Cl loss from adsorbed MoO2(NH2)Cl to give MoO2(NH2)* and Cl* on β-Mo2N(001) with Mo/N termination by harmonic transition-state theory on optB88-vdW//rev-vdW-DF2 (remark: the same calculation in rev-vdW-DF2 missed its lab check on barriers; the program warned about an electronic state) → log10(kf/s⁻¹) at 200 °C 8.7, log10(kf/s⁻¹) at 300 °C 9.4, log10(kf/s⁻¹) at 400 °C 10.0, log10 of the reverse reaction rate per site in s⁻¹ at unit coverages and 300 °C 12.5
BC/Ru(10-15) by rev-vdW-DF2 → q_ads (Bader) -0.60 e, Δφ on adsorption at 1.35 nm² per adsorbate 0.11 eV, upper end of the adsorbate's harmonic vibrational spectrum 1210 1/cm
gallium zinc oxide (amorphous, 1 Ga per 1 Zn), Zn atom (neighbours O at 1.93, 1.94, 1.96 and 2.33 Å; nearest metal Zn at 2.89 Å; 2.58 Å from the defect) at interstitial H (charge +1; as a hydroxyl; nearest metals Ga at 2.4 Å, Ga at 2.6 Å, Zn at 2.6 Å, Zn at 2.6 Å and Zn at 2.6 Å) by r²SCAN ΔSCF (remark: not checked against measurements; a learned potential made the glass; includes a lasting rearrangement of the glass; without the cell's charged background, about 0.2 eV higher per unit of positive charge) → Zn 2p chemical shift in binding energy, referenced to the average of all Zn sites in the defect-free film 0.76 eV
an isolated pair of neutral As and Zr atoms, lowest electronic state found, spin-unrestricted by scalar-relativistic MP2 (remark: unlike r2SCAN's) → 2M_S at R = 1.6 Å 1
Au(111) (clean surface), ordered monolayer of the thiol C11H24S (R-SH → RS* + ½ H2, R = undecyl), grafting density 4.58 molecules/nm², 1 per simulation cell by BEEF-vdW on rev-vdW-DF2 geometries (remark: not checked against measurements; without the herringbone reconstruction) → work function of the surface without the monolayer 5.34 eV
layered hexagonal (held flat) AlN with Sc on 8.33% of the cation sites, clamped to the wurtzite phase's (0001) plane at -3% biaxial strain, one quasi-random Al44Sc4N48 cell by r²SCAN+rVV10 → effective coordination of Al atoms 3.1, mean bond length around Al 1.753 angstrom, effective coordination of Sc atoms 3.9, mean bond length around Sc 1.960 angstrom, effective coordination of N atoms 3.1, mean bond length around N 1.761 angstrom
Hf in place of Al at the 180° domain wall on (10-10) in wurtzite AlN, the zigzag inversion boundary IDB*, at +2% biaxial strain across the polar axis, charge +1, one defect per 93 Å² of wall by r²SCAN+rVV10 → d_min(Hf) at the lowest-energy domain-wall site 2.03 angstrom, Hf Bader charge at the energetically favoured wall site 2.37 e, shortest bond length of Hf in the energetically favoured domain 2.03 angstrom, QTAIM (Bader) net charge of Hf in its favored domain 2.35 e
adsorbed CH3F on Al-terminated RuAl(100) by rev-vdW-DF2 (remark: this method missed its lab check on binding energies) → Gibbs adsorption energy within the harmonic approximation at 200 °C and 10 Pa 0.74 eV, Gibbs adsorption energy within the harmonic approximation at 300 °C and 10 Pa 0.94 eV, Gibbs adsorption energy within the harmonic approximation at 400 °C and 10 Pa 1.14 eV
ALD surface step MoF6* + Si* → MoF5* + SiF* on Mo(110) with 10.7 nm⁻² of preadsorbed Si, 1.12 nm² surface supercell by harmonic transition-state theory on RPBE//rev-vdW-DF2 (remark: the surface itself rearranges; an adsorbed state may be short-lived; only an estimate, as no saddle converged; may be too fast, as any rise to the separated fragments isn't counted; further bonds break past the saddle) → log10 of the forward rate constant in s⁻¹ at 200 °C, per site at unit coverages 7.1, log10 of the forward rate constant in s⁻¹ at 300 °C, per site at unit coverages 8.1, log10 of the forward rate constant in s⁻¹ at 400 °C, per site at unit coverages 8.7
tetragonal (P42/nmc) ZrO2 co-doped with 6.25 at.% Lu and 6.25 at.% Nb (cation basis), no applied stress, one SQS realization with cell contents Zr28Lu2Nb2O64 by r²SCAN+rVV10 → Bader charge of Lu (average) 2.24 e, Bader charge of Zr (average) 2.70 e, Bader charge of Nb (average) 2.84 e, Bader charge of O (average) -1.34 e
rutile SnO2, molybdenum-for-tin substitution, charge state +2 by DFT (r2SCAN) → smallest eigenvalue of the on-site force-constant matrix of Mo 23.5 eV/Å², on-site force constant of Mo along the intermediate principal axis 27.8 eV/Å², Mo self-force constant along the stiffest principal axis 38.4 eV/Å²
β-AlLi in #227 by r²SCAN with spin–orbit coupling (remark: not checked against measurements) → total Fermi surface area, summed over both spins 7.25 Å⁻², average carrier speed at the Fermi level 5.68 ×10⁵ m/s, electronic density of states at the Fermi energy, N(EF) 0.169 states/(eV atom)
bare m-HfO2(-111) surface, ordered monolayer of the carboxylic acid C12H24O2 (R-COOH → RCOO* + H*, R = undecyl, H* on a surface anion), grafting density 4.58 molecules/nm², 2 per simulation cell by optB88-vdW on rev-vdW-DF2 geometries (remark: not checked against measurements) → monolayer formation energy per molecule from the uncoated substrate and the vapor (negative values favorable) -3.35 eV
the gas-phase dissociative electron attachment e⁻ + TiH3(SH) → TiH3⁻ + SH by PBE0-D3(BJ)//ωB97X-D3(BJ) (remark: not checked against measurements) → 0 K thermochemical threshold energy 2.02 eV
a shorted capacitor of wurtzite Al0.67Sc0.33N (0001) between Al(111) electrodes, 8 cation planes thick, ordered alloy with zigzag chains of the rarer cation, fcc Al strained to fit the film, abrupt single-domain model, with 1/3 N added for each outermost cation at its top interface, at the bottom electrode by r²SCAN+rVV10 (remark: this method missed its lab check; an electrode reconstructed; includes any change in the interface's bonding) → n-type Schottky barrier for P away from the electrode relative to P toward it -0.29 eV, n-type SBH difference between polarization states (away from minus toward the electrode, scaled to large film thickness) -0.29 eV, effective screening length λ_eff -0.012 angstrom
zinc-blende ZnS(110) with 1 ML of H2S (one per surface Zn), one-third dissociated into SH and H, band of the bend of SH bonded to three Zn (mixed with the rock of SH2 bonded to Zn; bend of SH bonded to Zn; 5 modes per cell), 1.2 nm² supercell by r²SCAN+rVV10 → relative contribution of the named vibration to the band 57 %